{"formula": "tantalum(V) oxide (Ta2O5)", "sg": "Cm", "xc": "r²SCAN", "mean net atomic charge of Ta from Bader analysis [e]": 3.04, "mean net atomic charge of O from Bader analysis [e]": -1.22}
{"formula": "BaZn2AlGe", "sg": "I4mm", "xc": "r²SCAN", "cell volume per atom [Å^3/atom]": 22.0}
{"formula": "BaCuGe2", "sg": "R-3m", "xc": "r²SCAN", "optical reflectivity R at 450 nm [%]": 51, "optical reflectivity R at 550 nm [%]": 48, "optical reflectivity R at 633 nm [%]": 49, "optical reflectivity R at 650 nm [%]": 49}
{"formula": "AgZn6Al", "sg": "P4/mmm", "xc": "r²SCAN", "bandwidth of hyperbolic dispersion [eV]": 0.00, "mean interband ε″ (800–2500 nm)": 80}
{"formula": "Hf4TiRu5", "sg": "P4/mmm", "xc": "r²SCAN", "NN Ti–Ru separation [Å]": 2.71, "NN Hf–Ru separation [Å]": 2.78}
{"formula": "ScSnSe3", "sg": "Cmc2_1", "xc": "HSE06", "calculated electronic band gap [eV]": 0.00}
{"formula": "Li2PbSnCl8", "sg": "P-1", "xc": "r2SCAN+rVV10", "energy above the convex hull [meV/atom]": 64, "cohesion energy [eV/atom]": 3.23, "D_calc [g/cm^3]": 3.43, "heat of formation with spin-orbit effects included [eV/atom]": -1.510}
{"formula": "Sc2Pd4ZnSn", "sg": "R-3m", "xc": "r²SCAN", "cell volume per atom [Å^3/atom]": 16.6}